Sn6V6Y (space group P6/mmm, hexagonal) by DFT (r2SCAN) -> elastic constant (C11) 252 GPa, elastic constant (C12) 74.3 GPa, elastic constant (C13) 59.4 GPa, elastic constant (C33) 270 GPa, elastic constant (C44) 80.5 GPa
GaF3 (space group Fd-3m, cubic) by DFT (r2SCAN) -> elastic constant (C11) 119 GPa, elastic constant (C12) 45.7 GPa, elastic constant (C44) 52.5 GPa
LaCrO4 (space group P21/c) by r²SCAN+U -> elastic constant (C46) -10.4 GPa
SrLa4As5 (space group Immm) by r²SCAN+rVV10 -> elastic constant (C44) 20.8 GPa, elastic constant (C55) 54.5 GPa, elastic constant (C66) 20.8 GPa
SnSr5S6 (space group C2/m, monoclinic) by r²SCAN+rVV10 -> elastic constant (C46) 14.5 GPa
SnZrCa2N4 (space group P2/m, monoclinic) by DFT (r2SCAN) -> elastic constant (C44) 106 GPa, elastic constant (C55) 105 GPa, elastic constant (C66) 109 GPa, elastic constant (C15) 16.2 GPa, elastic constant (C25) -8.4 GPa, elastic constant (C35) 5.9 GPa
SbS2 (space group C2/m, monoclinic) by r²SCAN+rVV10 -> elastic constant (C46) 1.4 GPa
AgCrSnS3 (space group Cmcm) by DFT (r2SCAN) -> elastic constant (C11) 104 GPa, elastic constant (C12) 30.0 GPa, elastic constant (C13) 27.7 GPa, elastic constant (C22) 64.1 GPa, elastic constant (C23) 62.5 GPa, elastic constant (C33) 141 GPa
Sr6CoC2N7 (space group P21212, orthorhombic) by DFT (r2SCAN) -> elastic constant (C11) 117 GPa, elastic constant (C12) 48.0 GPa, elastic constant (C13) 38.0 GPa, elastic constant (C22) 98.0 GPa, elastic constant (C23) 37.2 GPa, elastic constant (C33) 106 GPa
AlZr2Si (space group P21/m, monoclinic) by DFT (r2SCAN) -> elastic constant (C11) 268 GPa, elastic constant (C12) 62.4 GPa, elastic constant (C13) 74.6 GPa, elastic constant (C22) 234 GPa, elastic constant (C23) 98.3 GPa, elastic constant (C33) 190 GPa
ZnCuIr2Sc4 (space group R-3m, rhombohedral) by DFT (r2SCAN) -> elastic constant (C11) 204 GPa, elastic constant (C12) 100 GPa, elastic constant (C13) 89.8 GPa, elastic constant (C33) 214 GPa, elastic constant (C44) 42.1 GPa, elastic constant (C14) -13.7 GPa
PdMn2S4 (space group Fd-3m, cubic) by DFT (r2SCAN) -> elastic constant (C11) 109 GPa, elastic constant (C12) 67.1 GPa, elastic constant (C44) 31.4 GPa